Re at the (10-12)[1-210] symmetric tilt grain boundary in hcp Ru, most stable site, one solute atom per 0.69 nm² / r²SCAN / solute-to-nearest-Ru distance for the Re solute 2.60 Å / Bader charge of solute Re 0.34 e / Voronoi cell volume of the Re solute 13.6 Å3